Calculated properties

Si (Fd-3m) with Zn on 3.12% of the Si sites (1.5×10²¹ cm⁻³), periodic array of neutral dopants, at the undoped r2SCAN lattice by DFT (r2SCAN) (remark: not checked against measurements) -> change from spin-orbit coupling in the Fermi level's depth in the band (undoped host with as many holes in rigid bands) 0.015 eV
cubic SrTiO$_{3}$ (Pm-3m) with La/(La+Sr) = 3.7% (6.2×10²⁰ cm⁻³), periodic dopants in charge state q = 0, undoped lattice parameters from r2SCAN by DFT (r2SCAN) (remark: not checked against measurements; forms that distort the whole host were lower) -> change from spin-orbit coupling in the Fermi level's depth in the band (undoped host with as many electrons in rigid bands) 0.009 eV
AlSb (space group F-43m) doped with Be to 1.1×10²¹ cm⁻³ (6.25% substitution of Al), r2SCAN+rVV10-optimized lattice of the undoped material, ordered uncharged dopants by DFT (r2SCAN) (remark: not checked against measurements) -> change from spin-orbit coupling in the Fermi level's depth in the band (undoped host with as many holes in rigid bands) 0.159 eV
fluorine-doped Ga$_{2}$O$_{3}$ in the α (R-3c) phase (F on 2.08% of O sites, 1.3×10²¹ F atoms per cm³), periodic dopants in charge state q = 0, undoped lattice parameters from r2SCAN by DFT (r2SCAN) (remark: not checked against measurements) -> change from spin-orbit coupling in the Fermi level's depth in the band (undoped host with as many electrons in rigid bands) 0.000 eV
ZnTe (F-43m) with Br replacing 3.12% of the Te atoms (5.6×10²⁰ cm⁻³), r2SCAN+rVV10-optimized lattice of the undoped material, ordered uncharged dopants by DFT (r2SCAN) (remark: not checked against measurements) -> change from spin-orbit coupling in the Fermi level's depth in the band (undoped host with as many electrons in rigid bands) -0.003 eV
AlAs (space group F-43m) doped with C to 1.4×10²¹ cm⁻³ (6.25% substitution of As), periodic dopants in charge state q = 0, undoped lattice parameters from r2SCAN by DFT (r2SCAN) (remark: not checked against measurements) -> change from spin-orbit coupling in the Fermi level's depth in the band (undoped host with as many holes in rigid bands) 0.087 eV
Hf-doped GaN (P63mc, 1.39% of Ga sites substituted, 6.1×10²⁰ cm⁻³), periodic dopants in charge state q = 0, undoped lattice parameters from r2SCAN by DFT (r2SCAN) (remark: not checked against measurements) -> change from spin-orbit coupling in the Fermi level's depth in the band (undoped host with as many electrons in rigid bands) 0.000 eV
Si3Ge (P-4m2) with Be on 6.25% of the Ge sites (7.5×10²⁰ cm⁻³), ordered alloy, periodic array of neutral dopants, at the undoped r2SCAN lattice by DFT (r2SCAN) (remark: not checked against measurements) -> change from spin-orbit coupling in the Fermi level's depth in the band (undoped host with as many holes in rigid bands) 0.037 eV